First-principles data

Within PBEsol, orthorhombic titanium molybdenum nitride (Ti2MoN3) in Immm, No. 71 (under 6 GPa pressure) is found to have an atomic volume of 9.3 Å3/atom.

Within r²SCAN, orthorhombic calcium bismuth indium sulfide (Ca2BiInS5) in Cmc21, No. 36 is found to have a hole effective mass (harmonic mean over directions) of 0.621 m0.

Within PET-OMat-S (machine-learned potential), orthorhombic ordered Cd0.5Zn0.5Te in Pna21, No. 33 (-1.2% [001] uniaxial strain) is found to have a ΔE vs. the undeformed cell of 0.893 meV per atom and a uniaxial stress (tension positive) of -0.744 GPa.

Within r²SCAN, tetragonal In2B2PSb3 in P-4m2, No. 115 is found to have a crystal density of 5.650 g/cc, an average nearest-neighbour interatomic distance of 2.422 angstrom, a length of lattice vector a of 4.005 angstrom, a c-axis lattice parameter of 11.87 angstrom and a B-site bond length averaged over the 4 nearest neighbours of 2.360 angstrom.

AlGeTe3 in P-31m was studied in HSE06, where its calculated bandgap equals 1.66 eV.

Within r2SCAN+rVV10, orthorhombic MnAl6 (-2.25% [001] uniaxial strain) is found to have an atomic volume of 14.7 Å3/atom.

Within rev-vdW-DF2, orthorhombic Si3N in Cmmm, No. 65 is found to have an atomic volume of 32.9 Å3/atom.

CdZn5S6 in R3 (+1.5% uniaxial strain along [11-20]) was studied in HSE06, where its calculated smallest direct gap equals 3.041 eV, its ΔE vs. the undeformed cell equals 1.094 meV per atom and its uniaxial stress (tension positive) equals 1.266 GPa.

Within PET-OMAD-S (machine-learned potential), monoclinic AlCuSSe in C2/m, No. 12 is found to have a min. optical phonon freq. at Γ (imag. as negative) of 56.65 cm-1.

Ta3Nb2CrC6 in P3m1 (-3% uniaxial strain along [1-100]) was studied in PET-OMat-S (machine-learned potential), where its ΔE vs. the undeformed cell equals 12.20 meV per atom and its uniaxial stress (tension positive) equals -12.11 GPa.

Within SevenNet-l3i5 (machine-learned potential), trigonal zirconium iron aluminum oxide (Zr4FeAl2O) in P-3m1, No. 164 is found to have a min. optical phonon freq. at Γ (imag. as negative) of -162.4 cm-1.

trigonal TaTi2SiC4 in P3m1, No. 156 (-1.5% (10-10) biaxial strain) was studied in r²SCAN, where its N(E) within ~0.2 eV of E_F equals 0.259 states/eV per atom, its ΔE vs. the undeformed cell equals 5.899 meV per atom and its average of the two in-plane principal stresses (tension taken as positive) equals -5.045 GPa.

rhombohedral Nb-Os-Sn compound Nb2Os3Sn2 in R3m, No. 160 was studied in r²SCAN, where its atomic volume equals 17.8 Å3/atom.

LuHfZr2N4 in P2/m was studied in PBEsol, where its formation energy per atom equals -1.94 eV/atom.

Within PET-MAD-S 1.6 (machine-learned potential), monoclinic zinc indium tin nitride (ZnIn2SnN4) in Pm, No. 6 (fixed ZnGa2SnN4 cell) is found to have a Hill shear modulus of 44.09 GPa, a VRH Young's modulus of 125.5 GPa, a Poisson's ratio (Voigt–Reuss–Hill average) of 0.423, a longitudinal wave speed c_L in a polycrystal of 6.502 km s⁻¹, a v_t (polycrystal) of 2.371 km s⁻¹ and an elastic-constant Debye temperature T_D of 346.0 K.

orthorhombic barium copper selenide (BaCu4Se3) in Cmcm, No. 63 (+1.5% (100) biaxial strain) was studied in PBEsol, where its N(E) within ~0.4 eV of E_F equals 0.104 states/eV per atom, its ΔE vs. the undeformed cell equals 2.647 meV per atom and its average of the two in-plane principal stresses (tension taken as positive) equals 1.462 GPa.